{"formula": "InGaZnO4 with an amorphous structure", "case": "Ga atom (bonded to 4 O; to 5 O without the defect; 2.86 Å from the defect) at an O vacancy holding two H (charge 0; as two H on metals; the missing O was bonded to 1 Ga and 3 Zn; nearest metals Zn at 1.7 Å, Zn at 1.9 Å, Zn at 2.5 Å, Ga at 3.1 Å and In at 3.4 Å)", "xc": "HSE06 on r2SCAN geometries", "remark": "such values missed their lab check; a learned potential made the glass", "⁷¹Ga quadrupolar coupling constant C_Q [MHz]": -25.3}